First-principles data

CoRuSi4 in P4/mmm by MACE-MPA-0 (machine-learned potential) (remark: doubtful: the cell and its end members may not have kept one structure) → mixing enthalpy with respect to Fm-3m CoSi2 and Fm-3m RuSi2 -4.343 meV per atom